Computed values

amorphous In-Ga-Zn-O (In:Ga:Zn = 10:1:1), O atom (neighbours Ga at 1.88 Å (which has 5 O), Zn at 1.93 Å (4 O), In at 2.13 Å (5 O); 1.88 Å from the defect) at an O vacancy (charge +2; the missing O was bonded to 2 In and 1 Zn; nearest metals Zn at 2.2 Å, In at 2.3 Å, In at 2.9 Å, Ga at 3.0 Å and In at 3.6 Å), spectral broadening 1 eV, measured ZnO peak used as the energy calibration standard
functional: r2SCAN with a full core hole
remark: such values missed their lab check; a learned potential made the glass
O K-edge absorption onset at a cross section of 0.25 Mb: 531.79 eV
center of gravity of the O K-edge absorption from 528 to 548 eV: 538.58 eV
position of the 1st of 4 absorption peaks at the O K edge: 534.4 eV
O K-edge absorption peak energy (2nd of 4 peaks): 536.9 eV
O K-edge XAS peak energy E_peak (3rd of 4): 539.4 eV
O K-edge XAS peak position (4th of 4 peaks): 542.9 eV

baddeleyite-type HfO2, pair made of sulfur replacing oxygen and a hydrogen interstitial defect, O sublattice position coordinated by 3 Hf atoms, mean separation 2.08 Å, total spin magnetization 0 μB (charge state +1), 1 μB (charge state 0)
functional: HISS
remark: one charge is never the lowest (negative U); the host also self-traps holes; such values missed their lab check
vertical optical emission energy, defect to valence band, charge 0 before capture: 5.04 eV

first-order saddle point on the gas-phase ligand-exchange pathway from AlH(CH3)2 + GeH4 to AlH2(CH3) + GeH3CH3, on the singlet potential energy surface
functional: ωB97X-D3(BJ)
incipient Ge–C bond distance: 2.35 angstrom
Mayer bond index for the forming Ge-C bond: 0.47

interstitial H near the interface of amorphous La2O3 on amorphous SiO2, 3.0 Å into the amorphous La2O3 from interface 2, bonded to 1 La + 1 O at charge +1, bonded to 3 La at charge -1
functional: HSE
remark: one site in one model; its depth differs with its charge
net magnetic moment (spin only) in charge state +1: 0.00 μ_B
nearest-neighbor distance of the H atom, to O, charge state +1: 0.968 angstrom
IAO charge on the hydrogen atom (q = +1): 0.36 e

amorphous indium-zinc oxide (2:1 In:Zn), O atom (bonded to 4 In at 2.07 to 2.30 Å), pristine structure from quench run 3
functional: LAK on r2SCAN geometries
remark: such values missed their lab check; a learned potential made the glass
¹⁷O quadrupole coupling C_Q (eQV_zz/h): -2.50 MHz

Ni3Si (Pm-3m), Cr migration by the vacancy mechanism, on Ni's site, paired with a vacancy of Ni
functional: optB86b-vdW on r2SCAN geometries
remark: the same calculation in r2SCAN missed its lab check; an upper bound
extrinsic diffusion activation energy (fixed vacancy concentration): 0.92 eV

reaction Al(CH3)2Cl* → Al(CH3)Cl* + CH3* on Al/Ni-terminated NiAl(110) precovered with 3.0 (EtCp) per nm², in-plane cell area 1.64 nm²
functional: harmonic transition-state theory on rev-vdW-DF2
remark: this method missed its lab check on clean surfaces' barriers; may be too fast, as any rise to the separated fragments isn't counted
log10 of the unblocked reaction probability per gas-surface encounter at 300 °C (no blocking by the layer): -11.7

single W adatom at an A step (with a square microfacet) of Zn(0001)
functional: r2SCAN+rVV10
remark: this method missed its lab check on metal adatoms; the adatom is metastable, as it's lower once it enters or rearranges the surface; the adatom is partly embedded, or the surface buckles under it; probably depends on the cell's size
adsorption energy at the step foot, relative to the free atom (negative = bound): -4.872 eV